Computed values

Formula; Space group; Case; Method; Result; experiment
Nb6AsP5; Imm2; (010) surface, 10.1 Å film; r2SCAN; work function 4.6 eV; -
monoclinic MoTaSe4; Cm; two-dimensional crystal, 2 layers thick; r2SCAN+rVV10; work function 5.7 eV; -
Ni3S2; R32; (0001) surface, 9.3 Å film; PBEsol; "mean distance to the nearest neighbour 2.191 Å; distance between the film's outermost nuclei 8.210 Å; shortest distance between two atoms 2.149 Å"; -
Y2ScInN4; Cm; (010) surface, 6.8 Å film; PBE; "mean distance to the nearest neighbour 2.147 Å; distance between the film's outermost nuclei 5.282 Å; shortest distance between two atoms 2.052 Å"; -
rock-salt YN; Fm-3m; (001) surface, 7.3 Å film; MACE-MPA-0+D3(BJ) (machine-learned potential); surface energy 1.5 J/m2; -
monoclinic W6Nb5Ta; Cm; -; PET-OMat-S (machine-learned potential); "shear modulus (Hill average) 65.27 GPa; Young's modulus (Hill average) 178.7 GPa; highest zone-centre vibration of the computed cell 251.6 cm⁻¹; energy of mixing from NbW and TaW in the Amm2 structure 0.035 meV/atom"; -
rhombohedral NbTi3CN3; R3m; -; PBEsol; density of states within about 0.4 eV of the Fermi level 0.390 states/eV per atom; -
ferroelectric LiTaO3; R3c; -; HSE06@PBE; "theoretical widest gap near the Fermi level 5.722 eV; theoretical gap between filled and empty levels 5.722 eV"; band gap 4.7 eV
tetragonal Pb4Ru4O13; I-4m2; neutral oxygen-site vacancy (site 1 of 3), pure-element reservoirs, 42-atom supercell; PBEsol; defect formation energy 3.8 eV; -
tetragonal TlNi2S2; I4/mmm; neutral nickel-on-sulfur antisite defect, pure-element reservoirs, 25-atom supercell; SevenNet-0 (machine-learned potential); defect formation energy 1.6 eV; -
trigonal ordered WSe1.5Te0.5; P3m1; neutral tellurium-on-tungsten antisite defect (next to 3 Se and 3 Te), periodic cell with 24 atoms; rev-vdW-DF2; theoretical gap between filled and empty levels 0.000 eV; -
(100) tetragonal In4Ba surface; I4/mmm; film thickness 4.9 Å; PBE; density of states within about 0.2 eV of the Fermi level 0.783 states/eV per atom; -